Relaxed structures from a DFT study of these cases:
- O on C's site with added H near the interface of SiO2 on 4H-SiC(11-20)
- O on C's site near the interface of SiO2 on 4H-SiC(11-20)

They can include metastable forms and reference structures, such as a clean host or a free molecule. Learned potentials proposed many of the starting structures, and made any amorphous part.

A periodic cell (C79H5O58Si106, net moment 1 μB), relaxed in r2SCAN:
248
Lattice="10.6618 0 0 0 10.0772 0 0.455 0.5969 26.1351" pbc="T T T"
C 8.116 2.131 0.511
Si 2.823 0.174 0.604
C 2.839 2.095 0.577
C 4.572 7.097 0.636
C 6.436 9.54 0.623
Si 8.138 0.231 0.707
Si 4.588 5.205 0.696
C 10.07 7.239 0.727
Si 6.364 7.644 0.652
C 1.104 9.53 0.738
Si 1.037 2.654 0.766
Si 6.346 2.746 0.756
C 0.954 4.55 0.766
C 6.356 4.618 0.8
Si 9.941 5.371 0.767
Si 1.194 7.687 0.871
Si 9.042 2.75 2.123
Si 0.15 0.192 2.21
Si 5.472 0.171 2.157
C 5.483 2.059 2.246
Si 3.719 2.689 2.171
C 3.708 4.573 2.222
C 7.296 7.129 2.207
Si 3.743 7.733 2.229
Si 9.072 7.792 2.22
C 3.698 9.637 2.176
C 9.04 9.679 2.217
C 0.141 2.076 2.258
C 9.05 4.641 2.253
Si 1.935 5.184 2.273
Si 7.272 5.245 2.291
C 2.007 7.054 2.355
Si 2.829 0.19 3.728
Si 8.157 0.217 3.746
C 2.82 2.082 3.727
C 8.16 2.111 3.709
Si 6.409 7.754 3.748
C 1.056 9.631 3.748
C 6.386 9.638 3.714
Si 1.039 2.703 3.785
Si 6.378 2.705 3.769
C 1.045 4.585 3.806
C 6.377 4.595 3.798
Si 4.605 5.222 3.764
Si 9.938 5.235 3.79
C 4.641 7.121 3.753
C 9.946 7.137 3.768
Si 1.066 7.742 3.809
Si 0.167 0.192 5.295
Si 5.498 0.191 5.269
C 0.159 2.083 5.317
C 5.495 2.084 5.303
Si 3.716 2.708 5.277
Si 9.048 2.717 5.279
C 3.719 4.598 5.304
C 9.05 4.604 5.318
Si 1.945 5.227 5.327
Si 7.274 5.232 5.32
C 1.957 7.123 5.335
C 7.289 7.128 5.29
Si 3.735 7.748 5.287
Si 9.059 7.758 5.301
C 3.723 9.637 5.267
C 9.048 9.649 5.284
Si 2.837 0.194 6.808
Si 8.167 0.198 6.824
C 2.83 2.089 6.817
C 8.161 2.093 6.826
Si 6.384 2.713 6.841
Si 4.613 5.231 6.842
Si 9.945 5.235 6.85
C 4.627 7.125 6.816
C 9.956 7.131 6.837
Si 6.402 7.754 6.822
C 1.06 9.642 6.835
C 6.392 9.642 6.811
Si 1.053 2.712 6.853
C 1.058 4.601 6.863
C 6.388 4.602 6.854
Si 1.069 7.753 6.86
Si 3.74 7.749 8.346
C 3.73 9.639 8.335
Si 0.172 0.197 8.378
Si 5.504 0.198 8.352
C 0.164 2.093 8.398
C 5.496 2.093 8.38
Si 3.717 2.718 8.358
Si 9.051 2.718 8.374
C 3.725 4.604 8.385
C 9.057 4.607 8.384
Si 1.95 5.233 8.4
Si 7.283 5.237 8.384
C 1.966 7.13 8.394
C 7.303 7.131 8.356
Si 9.079 7.757 8.373
C 9.06 9.645 8.362
C 2.818 2.088 9.876
C 8.161 2.095 9.914
Si 1.05 2.723 9.944
Si 6.385 2.721 9.924
C 1.061 4.612 9.946
C 6.393 4.609 9.925
Si 4.616 5.226 9.934
Si 9.949 5.239 9.92
C 4.641 7.122 9.865
C 9.991 7.133 9.909
Si 1.107 7.756 9.945
Si 6.42 7.756 9.881
C 1.066 9.646 9.917
C 6.399 9.647 9.889
Si 2.83 10.287 9.856
Si 8.177 10.277 9.899
Si 3.7 2.679 11.416
C 7.346 7.141 11.407
Si 3.798 7.826 11.36
Si 9.117 7.762 11.436
C 3.725 9.675 11.36
C 9.078 9.653 11.429
Si 5.506 10.299 11.418
C 5.488 2.101 11.465
C 10.817 2.104 11.511
Si 9.045 2.728 11.453
C 3.716 4.543 11.452
C 9.05 4.611 11.456
Si 1.977 5.233 11.489
Si 7.261 5.249 11.466
C 2.046 7.136 11.507
Si 10.845 10.277 11.469
O 4.899 7.531 12.561
C 2.777 2.027 12.904
Si 6.476 7.862 12.873
C 6.441 9.71 12.931
Si 2.815 10.241 12.909
C 8.129 2.103 12.986
Si 6.355 2.722 13.032
C 6.323 4.63 13.022
Si 9.977 5.247 12.971
C 10.006 7.129 12.978
C 1.058 9.624 13.015
Si 8.185 10.288 12.958
Si 1.065 2.738 13.068
C 1.115 4.635 13.053
Si 4.448 4.957 13.136
Si 1.138 7.748 13.067
H 3.805 6.22 13.43
C 3.892 9.586 14.233
Si 9.012 2.753 14.447
C 7.269 7.179 14.429
C 9.051 9.575 14.445
Si 3.572 2.423 14.508
C 9.026 4.633 14.472
Si 7.259 5.316 14.484
Si 9.041 7.718 14.467
Si 5.564 10.24 14.506
Si 10.771 10.216 14.537
C 5.413 2.034 14.571
C 10.762 2.046 14.605
Si 2.017 5.289 14.64
C 3.652 4.27 14.727
C 2.005 7.19 14.671
Si 3.554 8.106 15.202
H 8.55 9.949 15.346
H 2.919 1.698 15.622
O 4.851 7.243 15.674
O 0.923 5.013 15.82
O 6.394 5.011 15.839
O 9.702 6.946 15.81
O 6.246 9.466 15.793
O 5.56 2.636 15.905
Si 9.994 5.318 15.915
Si 6.364 7.823 15.927
O 0.601 9.485 15.92
O 8.481 2.338 15.961
O 0.365 2.428 16.022
Si 4.991 4.197 16.032
Si 1.412 8.116 16.257
O 2.918 8.685 16.595
Si 9.7 2.807 16.956
O 9.575 4.431 17.221
O 7.015 7.469 17.377
O 4.346 4.566 17.453
O 0.997 7.292 17.59
O 9.701 2.076 18.366
Si 7.056 8.078 18.896
Si 4.435 4.292 19.032
O 5.614 8.808 19.023
O 8.405 8.986 19.02
Si 1.404 7.698 19.11
O 2.988 7.99 19.232
O 3.937 2.806 19.343
O 0.44 8.957 19.438
O 5.983 4.427 19.453
O 3.653 10.394 19.561
O 3.526 5.336 19.842
Si 4.191 8.912 19.781
Si 9.255 2.159 19.916
O 7.704 2.546 20.046
O 1.161 6.466 20.137
O 7.188 7.067 20.147
Si 9.64 9.266 20.054
Si 3.247 1.683 20.247
O 1.65 1.918 20.28
O 9.525 0.712 20.537
Si 6.805 3.728 20.656
O 10.132 3.203 20.777
Si 2.347 5.659 20.902
O 4.435 8.576 21.346
Si 0.945 2.901 21.352
O 7.703 4.857 21.36
O 9.571 8.411 21.406
O 1.736 4.298 21.49
Si 7.144 6.346 21.598
O 3.69 1.7 21.8
O 5.773 3.201 21.754
O 5.614 6.35 22.135
O 2.984 6.513 22.124
Si 4.356 7.338 22.382
Si 4.96 2.165 22.663
O 0.977 2.214 22.83
O 8.05 6.976 22.782
Si 8.92 8.334 22.867
O 5.869 0.893 23
O 7.937 9.557 23.194
Si 7.162 0.675 23.941
O 8.054 2.034 23.917
O 4.424 7.917 23.886
O 4.513 2.882 24.027
O 10.045 3.763 24.042
O 10.114 8.276 23.966
Si 0.854 3.104 24.175
O 2.216 4.002 24.337
O 7.603 4.572 24.427
Si 8.642 3.305 24.733
Si 3.64 3.671 25.113
Si 3.98 8.368 25.361
Si 10.316 8.992 25.396
O 6.468 10.511 25.409
O 4.329 5.1 25.512
Si 7.79 5.81 25.489
O 7.476 7.437 25.459
O 0.988 9.963 25.509
O 3.883 10.007 25.461
O 9.169 10.134 25.521
O 0.757 2.454 25.657
H 6.024 2.913 25.728
O 9.4 5.666 25.663
O 2.495 7.754 25.689
H 1.936 5.539 26.028

A periodic cell (C79H5O58Si106, net moment 1 μB), relaxed in r2SCAN:
248
Lattice="10.6618 0 0 0 10.0772 0 0.455 0.5969 26.1351" pbc="T T T"
C 8.109 2.119 0.507
Si 2.817 0.161 0.606
C 2.834 2.082 0.571
C 4.564 7.083 0.636
Si 6.357 7.631 0.65
C 6.428 9.528 0.619
Si 8.13 0.219 0.707
Si 4.581 5.191 0.693
C 10.064 7.226 0.731
C 1.099 9.518 0.741
Si 1.031 2.64 0.761
Si 6.338 2.733 0.752
C 0.948 4.537 0.762
C 6.349 4.605 0.796
Si 9.935 5.358 0.766
Si 1.189 7.674 0.875
Si 9.035 2.738 2.121
Si 0.143 0.18 2.211
Si 5.464 0.157 2.157
C 5.476 2.046 2.241
Si 3.712 2.676 2.169
C 3.701 4.56 2.219
C 9.043 4.629 2.249
C 7.287 7.117 2.205
Si 3.736 7.721 2.233
Si 9.064 7.78 2.222
C 3.691 9.624 2.178
C 9.032 9.667 2.216
C 0.134 2.064 2.254
Si 1.928 5.171 2.271
Si 7.265 5.234 2.289
C 2.001 7.041 2.357
Si 2.821 0.176 3.732
Si 8.148 0.206 3.745
C 2.813 2.069 3.725
C 8.152 2.099 3.704
Si 6.399 7.743 3.749
C 1.049 9.619 3.749
C 6.378 9.627 3.712
Si 1.032 2.691 3.782
Si 6.37 2.693 3.765
C 1.037 4.572 3.803
C 6.369 4.583 3.794
Si 4.598 5.21 3.762
Si 9.931 5.224 3.787
C 4.632 7.11 3.757
C 9.936 7.125 3.767
Si 1.057 7.73 3.811
Si 0.159 0.179 5.295
Si 5.489 0.179 5.271
C 0.151 2.071 5.314
C 5.487 2.073 5.298
Si 3.708 2.696 5.275
Si 9.04 2.705 5.275
C 3.712 4.586 5.3
C 9.042 4.593 5.313
Si 1.938 5.216 5.322
Si 7.266 5.222 5.315
C 1.947 7.111 5.336
C 7.277 7.117 5.291
Si 3.724 7.738 5.294
Si 9.048 7.747 5.301
C 3.714 9.626 5.274
C 9.04 9.637 5.281
Si 2.83 0.182 6.819
Si 8.158 0.184 6.821
C 2.822 2.077 6.818
C 8.153 2.08 6.82
Si 1.046 2.7 6.848
Si 6.377 2.702 6.833
C 6.381 4.591 6.847
Si 4.606 5.224 6.835
Si 9.939 5.225 6.841
C 4.611 7.117 6.831
C 9.943 7.12 6.835
Si 6.387 7.746 6.824
C 1.052 9.63 6.837
C 6.383 9.631 6.811
C 1.051 4.588 6.857
Si 1.057 7.742 6.858
Si 5.493 10.265 8.349
C 0.159 2.081 8.395
C 5.489 2.082 8.372
Si 3.711 2.701 8.358
Si 9.046 2.705 8.365
C 3.719 4.592 8.376
C 9.052 4.594 8.374
Si 1.944 5.223 8.389
Si 7.278 5.228 8.372
C 1.948 7.117 8.396
C 7.28 7.122 8.362
Si 9.057 7.749 8.365
Si 3.718 7.75 8.37
C 3.721 9.633 8.354
C 9.051 9.635 8.359
Si 0.164 10.264 8.381
C 2.824 2.077 9.892
C 8.154 2.083 9.905
Si 1.05 2.704 9.938
Si 6.38 2.708 9.907
C 1.062 4.596 9.934
C 6.392 4.595 9.911
Si 4.619 5.226 9.903
Si 9.948 5.229 9.902
C 4.624 7.117 9.896
C 9.956 7.122 9.902
Si 1.079 7.752 9.933
Si 6.394 7.755 9.885
C 1.06 9.638 9.922
C 6.385 9.642 9.889
Si 2.839 10.246 9.9
Si 8.168 10.266 9.891
Si 3.705 2.705 11.423
Si 9.041 2.704 11.44
C 9.059 4.593 11.434
Si 7.29 5.237 11.43
C 7.288 7.128 11.418
Si 3.712 7.769 11.373
Si 9.063 7.762 11.423
C 3.729 9.628 11.444
C 9.066 9.641 11.42
Si 5.487 10.283 11.426
C 5.484 2.101 11.457
C 10.81 2.092 11.504
C 3.734 4.61 11.456
Si 1.954 5.222 11.472
C 1.973 7.115 11.505
Si 10.835 10.272 11.46
O 4.762 6.993 12.757
C 2.775 2.055 12.899
Si 9.966 5.234 12.947
C 9.952 7.117 12.948
Si 6.441 7.789 12.924
C 6.393 9.647 12.925
Si 8.155 10.233 12.942
C 8.122 2.069 12.974
Si 6.376 2.742 12.995
C 1.097 4.617 13.031
C 6.403 4.64 12.996
Si 4.625 5.193 12.989
Si 1.048 7.76 13.018
C 1.057 9.629 13.01
Si 2.844 10.241 13.007
Si 1.052 2.721 13.057
H 2.921 7.514 14.317
Si 3.623 2.619 14.407
Si 9.005 2.725 14.438
Si 9.044 7.718 14.448
C 9.044 9.568 14.441
C 3.854 9.718 14.401
C 5.422 2.114 14.506
C 9.046 4.615 14.468
Si 7.301 5.319 14.496
C 7.271 7.182 14.478
Si 10.765 10.201 14.522
Si 5.536 10.301 14.459
C 10.756 2.026 14.601
C 3.767 4.568 14.562
Si 2 5.297 14.573
C 1.912 7.173 14.614
H 8.556 9.95 15.344
H 2.925 2.212 15.641
Si 3.863 8.66 15.712
O 5.543 2.743 15.836
O 0.972 4.971 15.796
O 9.78 6.929 15.759
O 6.286 9.556 15.771
O 6.426 5.087 15.863
Si 10.039 5.292 15.896
O 0.6 9.439 15.891
O 8.472 2.338 15.961
O 0.358 2.4 16.021
Si 5.003 4.313 15.984
O 4.902 7.467 16.038
Si 6.485 7.915 15.988
Si 1.382 8.062 16.241
O 2.785 8.696 16.855
Si 9.7 2.794 16.953
O 9.608 4.424 17.207
O 4.319 4.589 17.409
O 7.209 7.589 17.398
O 0.977 7.206 17.568
O 9.693 2.073 18.367
Si 7.078 8.13 18.938
Si 4.439 4.263 18.984
O 5.571 8.742 18.983
Si 1.373 7.632 19.096
O 8.354 9.114 19.137
O 3.943 2.768 19.271
O 2.952 7.937 19.308
O 5.994 4.375 19.396
O 0.402 8.893 19.399
O 3.64 10.358 19.531
O 3.543 5.296 19.823
Si 4.168 8.877 19.792
Si 9.29 2.171 19.929
O 7.729 2.518 20.077
O 1.143 6.39 20.114
Si 9.662 9.296 20.096
Si 3.256 1.665 20.207
O 7.21 7.082 20.152
O 1.663 1.916 20.259
O 9.641 0.747 20.572
Si 6.807 3.711 20.632
O 10.168 3.241 20.757
Si 2.365 5.634 20.882
Si 0.97 2.895 21.346
O 7.698 4.853 21.324
O 9.605 8.427 21.436
O 4.463 8.581 21.353
O 1.789 4.273 21.501
Si 7.153 6.34 21.594
O 5.764 3.206 21.731
O 3.712 1.683 21.755
O 5.624 6.348 22.129
O 2.994 6.516 22.087
Si 4.364 7.333 22.38
Si 4.962 2.162 22.643
O 0.981 2.204 22.821
O 8.069 6.96 22.773
Si 8.925 8.325 22.882
O 5.875 0.896 22.987
O 7.926 9.539 23.196
Si 7.159 0.667 23.94
O 8.056 2.022 23.912
O 4.415 7.901 23.886
O 4.497 2.874 24.003
O 10.041 3.748 24.034
O 10.111 8.257 23.982
Si 0.85 3.091 24.17
O 2.209 3.992 24.335
O 7.601 4.561 24.421
Si 8.64 3.294 24.732
Si 3.635 3.657 25.106
Si 3.972 8.354 25.364
Si 10.31 8.982 25.407
O 6.462 10.503 25.404
O 4.326 5.085 25.506
Si 7.784 5.796 25.488
O 7.468 7.423 25.455
O 0.981 9.952 25.512
O 3.877 9.992 25.461
O 9.161 10.122 25.52
O 0.751 2.44 25.651
H 6.018 2.903 25.721
O 9.395 5.653 25.66
O 2.486 7.742 25.689
H 1.929 5.527 26.026

A periodic cell (C79H5O58Si106, charge +1), relaxed in r2SCAN:
248
Lattice="10.6618 0 0 0 10.0772 0 0.455 0.5969 26.1351" pbc="T T T"
C 8.115 2.133 0.512
Si 2.82 0.179 0.606
C 2.837 2.099 0.579
C 4.569 7.1 0.641
C 6.435 9.541 0.62
Si 8.136 0.234 0.705
Si 4.586 5.208 0.698
C 10.068 7.242 0.73
Si 6.361 7.645 0.651
C 1.102 9.533 0.742
Si 1.035 2.656 0.765
Si 6.344 2.748 0.755
C 0.951 4.552 0.768
C 6.353 4.619 0.802
Si 9.939 5.373 0.767
Si 1.193 7.69 0.872
Si 9.039 2.752 2.121
Si 0.146 0.195 2.21
Si 5.468 0.173 2.154
C 5.48 2.061 2.248
Si 3.716 2.692 2.171
C 3.704 4.575 2.227
C 7.291 7.13 2.21
Si 3.739 7.735 2.232
Si 9.068 7.794 2.219
C 3.694 9.639 2.182
C 9.035 9.681 2.219
C 0.138 2.079 2.26
C 9.046 4.643 2.255
Si 1.932 5.186 2.273
Si 7.268 5.247 2.291
C 2.003 7.056 2.359
Si 2.823 0.192 3.729
Si 8.151 0.219 3.744
C 2.816 2.084 3.73
C 8.155 2.112 3.711
Si 6.403 7.756 3.748
C 6.381 9.639 3.716
Si 1.034 2.705 3.783
Si 6.373 2.707 3.767
C 1.04 4.586 3.809
C 6.372 4.596 3.802
Si 4.601 5.223 3.765
Si 9.933 5.237 3.79
C 4.635 7.123 3.76
C 9.94 7.138 3.772
Si 1.06 7.743 3.809
C 1.051 9.633 3.753
Si 0.159 0.193 5.292
Si 5.492 0.193 5.266
C 0.153 2.084 5.32
C 5.488 2.085 5.306
Si 3.71 2.709 5.274
Si 9.042 2.719 5.277
C 3.713 4.599 5.309
C 9.044 4.605 5.322
Si 1.938 5.228 5.325
Si 7.268 5.233 5.319
C 1.95 7.124 5.34
C 7.281 7.129 5.296
Si 3.727 7.748 5.289
Si 9.052 7.759 5.3
C 3.716 9.637 5.276
C 9.041 9.649 5.288
Si 2.826 0.196 6.807
Si 8.158 0.199 6.822
C 2.823 2.089 6.821
C 8.154 2.093 6.829
Si 1.044 2.713 6.849
Si 6.377 2.714 6.837
Si 4.606 5.231 6.842
Si 9.937 5.235 6.848
C 4.618 7.125 6.827
C 9.947 7.132 6.843
Si 6.393 7.754 6.822
C 1.051 9.642 6.84
C 6.383 9.641 6.816
C 1.05 4.601 6.867
C 6.38 4.602 6.858
Si 1.06 7.753 6.858
Si 5.496 0.199 8.35
C 3.721 9.636 8.35
Si 0.159 0.198 8.373
C 0.154 2.093 8.401
C 5.487 2.092 8.384
Si 3.71 2.719 8.354
Si 9.042 2.718 8.37
C 3.717 4.604 8.392
C 9.048 4.606 8.388
Si 1.94 5.232 8.398
Si 7.274 5.235 8.382
C 1.955 7.129 8.4
C 7.292 7.13 8.364
Si 3.728 7.746 8.35
Si 9.069 7.756 8.372
C 9.049 9.644 8.367
Si 2.806 10.296 9.85
C 2.807 2.09 9.878
C 8.152 2.094 9.918
Si 1.037 2.724 9.94
Si 6.378 2.72 9.919
C 6.383 4.606 9.93
Si 4.608 5.22 9.935
Si 9.937 5.237 9.919
C 4.634 7.119 9.883
C 9.975 7.131 9.918
Si 1.091 7.753 9.941
Si 6.41 7.754 9.882
C 1.05 9.645 9.923
C 6.39 9.644 9.893
Si 8.167 10.277 9.896
C 1.05 4.612 9.95
Si 3.691 2.68 11.409
C 7.322 7.135 11.419
Si 3.778 7.819 11.362
Si 9.102 7.757 11.442
C 9.059 9.647 11.437
C 3.723 9.67 11.363
Si 5.503 10.303 11.411
C 5.478 2.099 11.469
C 10.804 2.1 11.512
Si 9.034 2.728 11.451
C 3.705 4.542 11.462
C 9.04 4.61 11.46
Si 1.964 5.226 11.487
Si 7.25 5.239 11.466
C 2.033 7.132 11.509
Si 10.826 10.278 11.464
O 4.857 7.595 12.614
C 2.766 2.026 12.902
Si 6.468 7.854 12.886
C 6.428 9.704 12.932
Si 2.771 10.26 12.882
C 8.123 2.099 12.991
Si 6.354 2.713 13.028
C 6.321 4.613 13.028
Si 9.963 5.243 12.974
C 9.994 7.126 12.987
C 1.042 9.618 13.02
Si 8.183 10.293 12.967
Si 1.044 2.737 13.064
C 1.102 4.629 13.055
Si 4.451 4.923 13.144
Si 1.123 7.738 13.056
H 3.889 6.21 13.467
C 3.934 9.538 14.141
C 7.259 7.173 14.44
Si 3.557 2.412 14.506
Si 9.002 2.757 14.454
C 9.018 4.634 14.479
Si 7.252 5.305 14.489
Si 9.035 7.713 14.482
C 9.036 9.572 14.455
Si 5.596 10.244 14.524
Si 10.75 10.228 14.535
C 5.401 2.029 14.578
C 10.752 2.051 14.603
Si 1.994 5.266 14.642
C 2.012 7.172 14.649
C 3.632 4.25 14.738
Si 3.584 8.021 15.114
H 8.547 9.951 15.361
H 2.927 1.609 15.589
O 4.855 7.203 15.68
O 0.912 5.022 15.83
O 6.385 4.992 15.839
O 9.694 6.947 15.823
O 6.216 9.446 15.808
O 5.545 2.622 15.903
Si 9.98 5.319 15.928
O 0.591 9.503 15.914
O 8.475 2.333 15.964
O 0.359 2.433 16.016
Si 4.979 4.189 16.048
Si 6.367 7.799 15.951
Si 1.458 8.172 16.212
O 2.977 8.828 16.408
Si 9.694 2.801 16.966
O 9.563 4.426 17.226
O 7.015 7.455 17.391
O 4.342 4.565 17.462
O 1.122 7.34 17.545
O 9.704 2.063 18.364
Si 7.091 8.077 18.915
Si 4.459 4.295 19.049
O 5.674 8.853 19.033
O 8.463 8.949 19.005
Si 1.478 7.726 19.089
O 3.063 8.027 19.157
O 3.929 2.822 19.352
O 6.016 4.402 19.432
O 0.485 8.958 19.418
O 3.696 10.414 19.574
Si 4.244 8.935 19.784
Si 9.268 2.144 19.924
O 3.584 5.362 19.86
O 7.717 2.524 20.058
O 1.228 6.488 20.098
Si 9.686 9.25 20.051
O 7.194 7.063 20.158
Si 3.257 1.691 20.264
O 1.659 1.908 20.283
O 9.552 0.695 20.529
Si 6.823 3.716 20.658
O 10.144 3.2 20.768
Si 2.38 5.666 20.901
Si 0.957 2.904 21.348
O 4.455 8.564 21.34
O 7.715 4.85 21.36
O 9.612 8.397 21.403
O 1.749 4.305 21.459
Si 7.158 6.338 21.61
O 5.775 3.201 21.746
O 3.692 1.711 21.816
O 2.996 6.516 22.133
O 5.63 6.346 22.152
Si 4.372 7.336 22.391
Si 4.971 2.17 22.671
O 0.983 2.228 22.827
O 8.072 6.977 22.781
Si 8.942 8.335 22.86
O 5.88 0.895 22.996
O 7.956 9.561 23.176
Si 7.174 0.671 23.935
O 8.061 2.034 23.917
O 4.431 7.927 23.889
O 4.529 2.892 24.033
O 10.046 3.769 24.043
O 10.127 8.278 23.968
Si 0.855 3.111 24.175
O 2.22 4.004 24.336
O 7.601 4.573 24.428
Si 8.644 3.309 24.732
Si 3.643 3.675 25.113
Si 3.98 8.373 25.364
Si 10.316 8.995 25.397
O 6.474 10.503 25.401
O 4.326 5.106 25.516
Si 7.787 5.812 25.489
O 7.472 7.439 25.46
O 0.987 9.967 25.514
O 3.885 10.011 25.467
O 9.167 10.134 25.521
O 0.756 2.457 25.657
H 6.023 2.907 25.73
O 9.397 5.667 25.666
O 2.495 7.758 25.692
H 1.933 5.542 26.031

A periodic cell (C79H5O58Si106, charge -1), relaxed in r2SCAN:
248
Lattice="10.6618 0 0 0 10.0772 0 0.455 0.5969 26.1351" pbc="T T T"
C 8.107 2.125 0.51
Si 2.816 0.167 0.609
C 2.831 2.088 0.574
C 4.562 7.089 0.637
C 6.426 9.533 0.627
Si 8.128 0.224 0.715
Si 4.579 5.198 0.701
C 10.062 7.233 0.733
Si 6.355 7.636 0.658
C 1.097 9.525 0.743
Si 1.028 2.647 0.768
Si 6.336 2.739 0.761
C 0.945 4.543 0.765
C 6.348 4.611 0.802
Si 9.932 5.364 0.773
Si 1.187 7.681 0.876
Si 9.033 2.744 2.131
Si 0.141 0.186 2.217
Si 5.462 0.163 2.166
C 5.473 2.052 2.246
Si 3.709 2.683 2.178
C 3.699 4.567 2.222
C 7.285 7.122 2.209
Si 3.734 7.727 2.239
Si 9.061 7.785 2.229
C 3.689 9.631 2.175
C 9.03 9.672 2.217
C 0.132 2.07 2.256
C 9.04 4.635 2.253
Si 1.926 5.177 2.277
Si 7.262 5.239 2.299
C 1.998 7.046 2.353
Si 2.819 0.182 3.735
C 2.811 2.076 3.726
C 8.149 2.104 3.707
C 1.046 9.625 3.746
C 6.375 9.633 3.715
Si 8.146 0.21 3.752
Si 1.03 2.696 3.789
Si 6.367 2.699 3.776
C 1.035 4.578 3.803
C 6.367 4.589 3.799
Si 4.595 5.219 3.773
Si 9.929 5.23 3.796
C 4.628 7.117 3.755
C 9.933 7.131 3.768
Si 1.056 7.736 3.812
Si 6.394 7.748 3.759
Si 0.157 0.183 5.301
Si 5.483 0.184 5.281
C 0.149 2.073 5.311
C 5.485 2.079 5.304
Si 3.707 2.706 5.286
Si 9.04 2.711 5.284
C 3.711 4.596 5.305
C 9.04 4.597 5.315
Si 1.936 5.223 5.33
Si 7.263 5.229 5.328
C 1.944 7.118 5.325
C 7.271 7.123 5.296
Si 3.722 7.743 5.306
Si 9.041 7.752 5.307
C 3.709 9.633 5.266
C 9.038 9.642 5.281
Si 2.833 0.197 6.817
Si 8.154 0.187 6.827
C 2.821 2.09 6.817
C 8.154 2.085 6.824
Si 6.377 2.711 6.848
Si 9.94 5.229 6.849
C 4.597 7.133 6.836
C 9.935 7.124 6.829
Si 6.369 7.747 6.84
C 1.049 9.636 6.835
C 6.383 9.636 6.812
Si 1.045 2.706 6.85
C 1.048 4.586 6.853
C 6.38 4.599 6.854
Si 4.603 5.245 6.852
Si 1.05 7.741 6.853
C 3.734 9.67 8.322
Si 0.153 0.2 8.383
Si 5.493 0.196 8.354
C 0.162 2.092 8.39
C 5.498 2.089 8.383
Si 3.712 2.707 8.374
Si 9.052 2.711 8.373
C 3.726 4.596 8.385
C 9.057 4.597 8.38
Si 1.946 5.222 8.389
Si 7.281 5.232 8.386
C 1.924 7.095 8.354
C 7.281 7.125 8.367
Si 9.059 7.747 8.373
Si 3.674 7.788 8.428
C 9.044 9.636 8.355
C 2.83 2.085 9.895
C 8.168 2.077 9.912
Si 1.067 2.705 9.942
Si 6.392 2.705 9.924
C 1.073 4.594 9.94
C 6.405 4.587 9.925
Si 4.631 5.23 9.926
Si 9.965 5.241 9.908
C 4.67 7.091 9.879
C 9.964 7.129 9.894
Si 6.398 7.747 9.908
Si 1.143 7.79 9.918
C 6.386 9.638 9.898
C 1.018 9.675 9.915
Si 2.829 10.2 9.895
Si 8.17 10.259 9.9
Si 3.43 7.981 10.924
Si 3.716 2.706 11.43
Si 9.058 2.698 11.448
C 9.077 4.586 11.44
Si 7.306 5.227 11.446
C 7.297 7.12 11.446
Si 9.081 7.746 11.416
C 9.067 9.629 11.431
Si 5.497 10.272 11.443
C 5.504 2.094 11.473
C 10.823 2.091 11.514
C 3.762 4.623 11.488
Si 1.976 5.223 11.483
C 1.923 7.086 11.517
C 3.74 9.715 11.469
Si 10.837 10.272 11.463
C 2.787 2.059 12.917
C 6.391 9.607 12.948
C 8.142 2.043 12.986
Si 6.401 2.725 13.008
C 1.113 4.603 13.042
C 6.448 4.599 13.017
Si 4.688 5.22 13.024
Si 9.988 5.225 12.95
O 4.922 6.892 13.028
C 9.966 7.108 12.953
Si 1.063 7.749 13.012
Si 6.399 7.719 12.968
C 1.073 9.621 13.014
Si 2.86 10.246 13.022
Si 8.158 10.213 12.952
Si 1.068 2.716 13.066
H 2.939 7.5 14.292
Si 3.641 2.615 14.419
Si 9.026 2.708 14.444
C 9.068 9.55 14.445
C 3.859 9.732 14.436
C 5.441 2.101 14.52
C 9.079 4.599 14.48
Si 7.334 5.306 14.51
C 7.327 7.17 14.505
Si 9.08 7.703 14.459
Si 10.786 10.187 14.525
Si 5.552 10.284 14.483
C 10.774 2.009 14.612
C 3.793 4.553 14.571
Si 2.031 5.281 14.571
C 1.934 7.158 14.613
H 8.573 9.928 15.346
H 2.953 2.204 15.656
Si 3.855 8.612 15.692
O 5.565 2.735 15.85
O 1.015 4.955 15.811
O 9.845 6.919 15.761
O 6.335 9.554 15.783
O 6.451 5.078 15.879
Si 10.082 5.275 15.896
O 0.615 9.421 15.9
O 8.49 2.33 15.973
O 0.378 2.384 16.036
Si 5.024 4.306 15.982
Si 6.519 7.913 15.99
O 4.936 7.47 16.061
Si 1.38 8.03 16.236
O 2.793 8.636 16.855
Si 9.719 2.788 16.956
O 9.643 4.417 17.217
O 4.344 4.587 17.415
O 7.233 7.588 17.415
O 0.974 7.194 17.585
O 9.699 2.07 18.377
Si 7.091 8.131 18.944
Si 4.454 4.273 18.985
O 5.582 8.735 19
Si 1.376 7.635 19.1
O 8.355 9.129 19.157
O 3.947 2.784 19.291
O 2.952 7.949 19.326
O 6.006 4.379 19.413
O 0.406 8.896 19.41
O 3.663 10.368 19.537
O 3.561 5.313 19.823
Si 4.176 8.881 19.797
Si 9.301 2.175 19.935
O 7.741 2.52 20.097
O 1.152 6.396 20.128
Si 9.669 9.304 20.106
Si 3.266 1.669 20.214
O 7.229 7.083 20.161
O 1.671 1.908 20.267
O 9.654 0.755 20.588
Si 6.816 3.714 20.647
O 10.181 3.248 20.759
Si 2.38 5.64 20.882
Si 0.982 2.898 21.347
O 7.706 4.855 21.341
O 9.612 8.434 21.446
O 4.466 8.589 21.362
O 1.812 4.27 21.494
Si 7.162 6.345 21.601
O 5.771 3.209 21.744
O 3.716 1.686 21.764
O 5.632 6.356 22.133
O 3.005 6.516 22.094
Si 4.37 7.339 22.387
Si 4.964 2.166 22.654
O 0.986 2.213 22.825
O 8.075 6.965 22.782
Si 8.927 8.332 22.89
O 5.877 0.899 22.996
O 7.927 9.546 23.199
Si 7.161 0.672 23.949
O 8.055 2.029 23.917
O 4.419 7.906 23.892
O 4.495 2.881 24.009
O 10.039 3.752 24.035
O 10.113 8.266 23.989
Si 0.85 3.101 24.175
O 2.209 4.001 24.336
O 7.601 4.567 24.426
Si 8.639 3.3 24.742
Si 3.633 3.664 25.115
Si 3.972 8.361 25.369
Si 10.307 8.989 25.416
O 6.461 10.507 25.409
O 4.326 5.093 25.509
Si 7.783 5.802 25.497
O 7.467 7.429 25.459
O 0.976 9.962 25.513
O 3.874 10 25.459
O 9.155 10.129 25.522
O 0.751 2.449 25.653
H 6.017 2.912 25.727
O 9.394 5.658 25.663
O 2.483 7.752 25.685
H 1.926 5.535 26.028
